| Crystal | System | Functional | Remark | Standard deviation over sites beside voids of the formation energy (charge 0) [eV] |
|---|---|---|---|---|
| interstitially incorporated N2 molecule in amorphous gallium-zinc oxide (Ga:Zn molar ratio of 5:1) | relative to N2 in the gas phase, for EF at the conduction band minimum | HSE06 (relaxed in HSE06) | a learned potential made the glass; not checked against measurements; without dispersion | 0.35 |